Simulation summary

1. the reaction SiC(CH3)(NCH3)2* → Me-amd* + Si* on Ni/Si-terminated NiSi(010) (axes b < a < c), Me-amd: N,N'-dimethylacetamidinate: harmonic transition-state theory on RPBE//rev-vdW-DF2 log10(k_rev/s⁻¹) at 300 °C, per site at unit coverages -0.3